Simulation summary

Within DD-RSH-CAM, Ge on Al's site in YAG (Y3Al5O12) (space group Ia-3d) (on the 24d site with 4 O neighbours at a mean 1.77 Å) (remark: the host's gap may be too wide; this method missed its lab check) is found to have an ε(+/-) − E_v of 6.76 eV and an E_c − ε(+/-) of 1.33 eV.
C on O's site next to interstitial H in monoclinic HfO2 (space group P21/c) (on the O site with 3 Hf neighbours at a mean 2.08 Å, net spin 0 μB at charge +3 and 1 μB at charge +2, in a metastable form at charge +2) was studied in DD-r2SCAN (remark: it has rearranged away from the named sites; one charge is never the lowest (negative U)), where its ε(3+/2+) − E_v equals 5.07 eV and its E_c − ε(3+/2+) equals 1.51 eV.
Within G0W0@r2SCAN + r2SCAN relaxation energies, interstitial cobalt in zinc blende BP (remark: a lower state may be missing; less sure for a partly filled d or f shell; not converged with the cell's size; not checked against measurements) is found to have an ε(0/-) − E_v of 1.63 eV.
Within G0W0@r2SCAN + r2SCAN relaxation energies, a sulfur-on-oxygen substitution in α-Al2O3 (space group R-3c) (remark: the host's gap may be too narrow; not converged with the cell's size; not checked against measurements) is found to have an ε(2+/+) − E_v of 2.39 eV and an ε(+/0) − E_v of 2.35 eV.
Within DD-PBE0 on r2SCAN geometries, an interstitial metal atom, La, in a-SiN:H with hydrogen concentration of 20 at.% (mean over the most stable site of each cell) (remark: not checked against measurements; the glass is a bond-switching model; charge or spin leaves the guest in some cells; the guest binds to a flaw of the glass in some cells) is found to have an ε(+/0) − E_v of 4.36 eV.
Within r2SCAN+rVV10, a vacancy of As in free-standing monolayer arsenene (buckled honeycomb) (remark: depends on the cell's size; such values missed their lab check) is found to have an ε(+/0) − E_v of 0.07 eV, an E_c − ε(+/0) of 1.85 eV and a vacuum-referenced (+1/0) charge transition level of -5.60 eV.
Ni_i (intralayer) in free-standing monolayer 2H-WS2 was studied in dielectric-dependent range-separated hybrid r2SCAN (remark: the same atoms are lower as another defect; such values missed their lab check), where its ε(+/0) − E_v equals 0.59 eV, its E_c − ε(+/0) equals 2.33 eV and its vacuum-referenced (+1/0) charge transition level equals -5.84 eV.
Within HSEsol, an yttrium-on-zirconium substitution in zircon-type ZrSiO4 (most favourable atomic arrangement for each defect charge) (remark: not checked against measurements) is found to have an ε(+/0) − E_v of 0.04 eV, a pressure coefficient of the energy separation from the VBM up to the (+1/0) level of -4 meV/GPa and a pressure dependence of the (+1/0) level depth below E_C, d(E_C − E_T)/dP of 29 meV/GPa.